Computed values

LaPd<sub>2</sub>As<sub>2</sub> in #139 by DFT-LDA → density of states N(E) averaged over approximately E<sub>F</sub> ± 0.2 eV 0.313 states/eV per atom
(11-20) gamma-molybdenum monocarbide surface in #187, 7.2 Å thick film by GGA-PBEsol → density of states N(E) averaged over approximately E<sub>F</sub> ± 0.2 eV 0.455 states/eV per atom
TaCo<sub>3</sub>, (0001) thin film, about 10 Å thick, with aluminum in place of the outermost cobalt by GGA-PBE → density of states N(E) averaged over approximately E<sub>F</sub> ± 0.2 eV 0.703 states/eV per atom, electron spin polarization in an energy window around E<sub>F</sub> -24.73 %, max. atomic spin moment m<sub>s</sub> 0.351 μB
(0001) hexagonal niobium disilicide surface, 6.6 Å thick film by DFT-LDA → density of states N(E) averaged over approximately E<sub>F</sub> ± 0.2 eV 0.902 states/eV per atom